Calculated properties

When the reaction Sn-O + HF → Sn-F + H-O of one molecule with one Sn-O bond in amorphous SnO2 (at one 2.05 Å bond picked for a low transition state, with the attacked Sn bonded to 5 O, and the leaving O to 3 Sn at angles of 106° and 126° to the bond, in the product) is calculated with r²SCAN+rVV10 (remark: a learned potential made the glass; other bonds change too; the molecule falls apart with no barrier; the attacked bond doesn't fully break), the QTAIM charge of the attacked Sn center is 2.54 e, the leaving O Bader charge is -1.30 e, the q_Bader(F of the molecule) is -0.79 e and the atoms-in-molecules (AIM) net charge of the transferred hydrogen is 0.68 e.